Computed values

At the transition-state theory on optB88-vdW//r2SCAN+rVV10 level, the reaction HfCl4 → HfCl3* + Cl* at a full inhibitor layer of methanesulfonic acid (bound by MeSO3H → CH3SO3* + ½ H2; 6.1 per nm²) on bare W(110) (1.48 nm² cell, gas at 10 Pa) (remark: not checked against measurements; a product has no bond to the surface, and might desorb; an inhibitor lifts off the surface, over an unknown barrier; from a constrained structure, not a true saddle; includes a rearrangement of the surface; the inhibitors move aside, over an unknown barrier; with estimated vibrations) shows a log10(k_−1/s⁻¹) for the reverse step at 250 °C of 5.9.

According to transition-state theory on optB88-vdW//r2SCAN+rVV10, the reaction MoCl5 → MoCl4* + Cl* at a full inhibitor layer of butanethiol (bound by BuSH → C4H9S* + ½ H2; 5.7 per nm²) on clean ruthenium (0001) surface (supercell area 1.57 nm², p_gas = 10 Pa) (remark: not checked against measurements; each molecule is taken to wait as the bound ion; from a constrained structure, not a true saddle; its electronic state is in doubt; the inhibitors move aside, over an unknown barrier; the top may be a constrained point on the way into the layer; with estimated vibrations) has a log10(k_−1/s⁻¹) for the reverse step at 400 °C of -4.0 and a log10 of the reaction probability per surface collision at 400 °C of -14.1.

At the transition-state theory on optB88-vdW//r2SCAN+rVV10 level, the reaction [CH3S]* + Mo(CO)6 → [CH3S]Mo(CO)5* + CO at a full inhibitor layer of methanethiol (bound by MeSH → CH3S* + ½ H2; 7.8 per nm²) on clean molybdenum (110) surface (supercell area 1.54 nm², p_gas = 10 Pa) (remark: not checked against measurements; a product has no bond to the surface, and might desorb; from a constrained structure, not a true saddle; with estimated vibrations) shows a log10(k_−1/s⁻¹) for the reverse step at 250 °C of 3.3.

At the transition-state theory on rev-vdW-DF2//r2SCAN+rVV10 level, the reaction [C11H19O2]* + RuO4 → [C11H19O2]O2RuO2* at a full inhibitor layer of 2,2,6,6-tetramethyl-3,5-heptanedione (enol) (bound by Hthd + NH2* → C11H19O2* + NH3; 1.7 per nm²) on NH2/NH-terminated amorphous Si3N4 (4.3 NH2/nm², 4.3 NH/nm²) (supercell area 1.16 nm², p_gas = 10 Pa) (remark: not checked against measurements; its edge-sharing tetrahedra may be unusually reactive; one patch of a glass that a learned potential made; the slab has a lower form; with estimated vibrations) shows a log10(k_−1/s⁻¹) for the reverse step at 250 °C of 3.1.

At the transition-state theory on rev-vdW-DF2//r2SCAN+rVV10 level, the reaction Ru(EtCp)2 → Ru(EtCp)* + EtCp* (Ru(EtCp)2 = bis(ethylcyclopentadienyl)ruthenium) on bare noncrystalline Al2O3 (supercell area 1.11 nm², p_gas = 10 Pa) (remark: this method missed its lab check on sticking probabilities; one patch of a glass that a learned potential made; the saddle covers only part of the step) shows a log10(k_−1/s⁻¹) for the reverse step at 250 °C of 8.9.

According to transition-state theory on r2SCAN+rVV10, the reaction [C2H3O2]* + Zr(NMe2)4 → NMe2* + [C2H3O2]Zr(NMe2)3* (Zr(NMe2)4 = tetrakis(dimethylamido)zirconium) at a full inhibitor layer of acetic acid (bound by AcOH → C2H3O2* + ½ H2; 5.6 per nm²) on bare TiN(100) slab (supercell area 1.78 nm², p_gas = 10 Pa) (remark: not checked against measurements; a higher saddle may lie on the way; an unconfirmed saddle; with estimated vibrations) has a log10(k_−1/s⁻¹) for the reverse step at 250 °C of 2.2.

At the transition-state theory on rev-vdW-DF2//r2SCAN+rVV10 level, the reaction Ru(dmbd)(CO)3 → C9H9O3Ru* + H* (by C-H scission; Ru(dmbd)(CO)3 = tricarbonyl(2,3-dimethylbutadiene)ruthenium) on clean platinum (111) surface (supercell area 1.07 nm², p_gas = 10 Pa) (remark: this method missed its lab check on sticking probabilities; its electronic state is in doubt; with estimated vibrations) shows a log10(k_−1/s⁻¹) for the reverse step at 250 °C of 7.3 and a log10 of the reaction probability per surface collision at 250 °C of 0.0.

At the transition-state theory on optB88-vdW//r2SCAN+rVV10 level, the reaction Ru(C6H6)(chd) → Ru(chd)* + C6H6* (Ru(C6H6)(chd) = (benzene)(1,3-cyclohexadiene)ruthenium) on clean cobalt (0001) surface (supercell area 0.84 nm², p_gas = 10 Pa) (remark: r2SCAN+rVV10 missed its lab check on sticking probabilities; a higher saddle may lie on the way; crowded by its periodic images; the saddle may be that of another motion) shows a log10(k_−1/s⁻¹) for the reverse step at 250 °C of 3.0.

At the transition-state theory on optB88-vdW//r2SCAN+rVV10 level, the reaction [C5H7O2]* + HfCl4 → Cl* + [C5H7O2]HfCl3* at a full inhibitor layer of acetylacetone (enol) (bound by Hacac + OH* → C5H7O2* + H2O; 3.3 per nm²) on OH-terminated amorphous HfO2 (6.7 OH nm⁻²) (supercell area 1.19 nm², p_gas = 10 Pa) (remark: not checked against measurements; from a constrained structure, not a true saddle; in the adsorbed product the ligand only bridges to the surface; one patch of a glass that a learned potential made; the top may be a constrained point on the way into the layer; with estimated vibrations) shows a log10(k_−1/s⁻¹) for the reverse step at 250 °C of 0.6.

According to transition-state theory on r2SCAN+rVV10, the reaction O-H* + SiMe2(NMe2)2 → O-SiMe2(NMe2)* + HNMe2 (with further changes of bonds; SiMe2(NMe2)2 = bis(dimethylamino)dimethylsilane) on a-WO3 surface (4.1 OH nm⁻²) representing the native oxide of tungsten (supercell area 1.46 nm², p_gas = 10 Pa) (remark: this method missed its lab check on sticking probabilities; a lower path may exist; one patch of a glass that a learned potential made; other bonds change too; the saddle may be that of another motion) has a log10(k_−1/s⁻¹) for the reverse step at 250 °C of 3.4 and a log10 of the reaction probability per surface collision at 250 °C of 0.0.

At the transition-state theory on rev-vdW-DF2//r2SCAN+rVV10 level, the reaction O-H* + MoCl5 → O-MoCl4* + HCl at a full inhibitor layer of bis(dimethylamino)dimethylsilane (bound by SiMe2(NMe2)2 + H* → SiC4H12N* + C2H7N; 0.7 per nm²) on methyl-functionalized amorphous SiO2 (model of SiOCH) with 2.8 Si-CH3/nm² and 1.4 OH/nm² (supercell area 1.45 nm², p_gas = 10 Pa) (remark: not checked against measurements; its electronic state is in doubt; one patch of a glass that a learned potential made; the slab may have a lower form; with estimated vibrations) shows a log10(k_−1/s⁻¹) for the reverse step at 400 °C of 4.9 and a log10 of the reaction probability per surface collision at 400 °C of -16.3.

According to transition-state theory on r2SCAN+rVV10, the reaction [C5H9O2]* + HfCl4 → Cl* + [C5H9O2]HfCl3* at a full inhibitor layer of pivalic acid (bound by tBuCOOH → C5H9O2* + ½ H2; 3.4 per nm²) on clean copper (111) surface (supercell area 1.48 nm², p_gas = 10 Pa) (remark: not checked against measurements; a chelated product may be lower; a product has no bond to the surface, and might desorb; from a constrained structure, not a true saddle; the top may be a constrained point on the way into the layer; with estimated vibrations) has a log10(k_−1/s⁻¹) for the reverse step at 250 °C of 3.4.

At the transition-state theory on optB88-vdW//r2SCAN+rVV10 level, the reaction Ru(tmm)(CO)3 → Ru(tmm)(CO)2* + CO* (Ru(tmm)(CO)3 = tricarbonyl(trimethylenemethane)ruthenium) at a full inhibitor layer of 3-hexyne (bound by hexyne → C6H9* + H*; 2.6 per nm²), less one molecule per cell, on bare C54 TiSi2(001) surface (supercell area 1.57 nm², p_gas = 10 Pa) (remark: not checked against measurements; other bonds change too; the slab has a lower form; with estimated vibrations) shows a log10(k_−1/s⁻¹) for the reverse step at 250 °C of 9.3.